Calculated properties

crystal	system	theory	remark	result
amorphous mixed oxide of indium, gallium and zinc in the atomic proportions 1:2:1	interstitial H (charge 0; as H on metal; nearest metals Zn at 1.7 Å, Ga at 2.5 Å, Ga at 2.8 Å, Ga at 2.9 Å and In at 2.9 Å)	LAK on r2SCAN geometries	not checked against measurements; a learned potential made the glass; this form is never the stable one in HSE06	In, Ga and H hyperfine-induced ESR width (SD of the full spectrum about its centre) 18.3 mT; rms width of the whole ESR spectrum from In, Ga and H hyperfine coupling with the dominant nucleus omitted 3.6 mT; PR_spin (fraction of cell, ≈170 atoms) 0.035
amorphous mixed oxide of indium, gallium and zinc in the atomic proportions 2:1:1	O vacancy (charge +1; the missing O was bonded to 2 In and 2 Zn; nearest metals Zn at 1.8 Å, Zn at 1.9 Å, In at 2.0 Å, In at 2.4 Å and Ga at 3.7 Å)	HSE06 on r2SCAN geometries	not checked against measurements; a learned potential made the glass; it may ionize in a larger cell; this form is never the stable one in HSE06	In, Ga and H hyperfine-induced ESR width (SD of the full spectrum about its centre) 219.8 mT; rms width of the whole ESR spectrum from In, Ga and H hyperfine coupling with the dominant nucleus omitted 43.0 mT; PR_spin (fraction of cell, ≈170 atoms) 0.076
a-InZnO (In:Zn = 1:1)	O vacancy holding two H (charge +1; as two H on metals; the missing O was bonded to 2 In and 1 Zn; nearest metals Zn at 1.8 Å, In at 2.1 Å, In at 2.2 Å, In at 3.2 Å and In at 3.4 Å)	r2SCAN	not checked against measurements; a learned potential made the glass; the structure isn't a minimum in HSE06; this form is never the stable one in HSE06	In, Ga and H hyperfine-induced ESR width (SD of the full spectrum about its centre) 14.1 mT; rms width of the whole ESR spectrum from In, Ga and H hyperfine coupling with the dominant nucleus omitted 10.5 mT; PR_spin (fraction of cell, ≈160 atoms) 0.090
amorphous mixed oxide of indium, gallium and zinc in the atomic proportions 4:2:3	O vacancy (charge +1; the missing O was bonded to 2 In and 1 Ga; nearest metals Ga at 1.7 Å, In at 2.0 Å, In at 2.1 Å, In at 3.1 Å and Ga at 3.2 Å)	HSE06 on r2SCAN geometries	not checked against measurements; a learned potential made the glass; this form is never the stable one in HSE06	In, Ga and H hyperfine-induced ESR width (SD of the full spectrum about its centre) 135.1 mT; rms width of the whole ESR spectrum from In, Ga and H hyperfine coupling with the dominant nucleus omitted 74.4 mT; PR_spin (fraction of cell, ≈170 atoms) 0.080
amorphous InGaZnO4 with a low mass density of 4.75 g cm⁻³	O vacancy (charge +1; the missing O was bonded to 2 In and 1 Ga; nearest metals Ga at 1.8 Å, In at 2.3 Å, In at 2.6 Å, Zn at 2.7 Å and Ga at 3.1 Å)	LAK on r2SCAN geometries	not checked against measurements; a learned potential made the glass; this form is never the stable one in HSE06	In, Ga and H hyperfine-induced ESR width (SD of the full spectrum about its centre) 76.1 mT; rms width of the whole ESR spectrum from In, Ga and H hyperfine coupling with the dominant nucleus omitted 23.2 mT; PR_spin (fraction of cell, ≈170 atoms) 0.041
a-InZnO (In:Zn = 5:1)	O vacancy (charge +1)	HSE06 on r2SCAN geometries	not checked against measurements; a learned potential made the glass; such forms are almost never the stable ones; most sites may ionize in a larger cell	mean overall electron spin resonance rms line width due to In, Ga and H hyperfine structure across 10 sites 326.0 mT; SD of the complete ESR hyperfine pattern from In, Ga and H (minimum of 10 sites) 193.1 mT; maximum standard deviation of the full EPR spectrum due to In, Ga and H hyperfine coupling among 10 sites 463.2 mT; 1σ spread of ΔB_rms for the full ESR pattern from In, Ga and H hyperfine splittings (10 sites) 95.1 mT
a-InZnO (In:Zn = 1:5)	interstitial H (charge 0; as H on metal; nearest metals Zn at 1.7 Å, Zn at 1.7 Å, Zn at 2.4 Å, Zn at 2.5 Å and Zn at 2.9 Å)	LAK on r2SCAN geometries	not checked against measurements; a learned potential made the glass; the structure isn't a minimum in HSE06; this form is never the stable one in HSE06	In, Ga and H hyperfine-induced ESR width (SD of the full spectrum about its centre) 12.7 mT; rms width of the whole ESR spectrum from In, Ga and H hyperfine coupling with the dominant nucleus omitted 6.2 mT; PR_spin (fraction of cell, ≈150 atoms) 0.068
amorphous mixed oxide of indium, gallium and zinc in the atomic proportions 3:1:1	interstitial H (charge 0; as H on metal; nearest metals Zn at 1.7 Å, In at 1.9 Å, In at 3.4 Å, In at 3.5 Å and Zn at 3.6 Å)	HSE06 on r2SCAN geometries	not checked against measurements; a learned potential made the glass; the structure isn't a minimum in HSE06; this form is never the stable one in HSE06	In, Ga and H hyperfine-induced ESR width (SD of the full spectrum about its centre) 19.5 mT; rms width of the whole ESR spectrum from In, Ga and H hyperfine coupling with the dominant nucleus omitted 14.4 mT; PR_spin (fraction of cell, ≈170 atoms) 0.042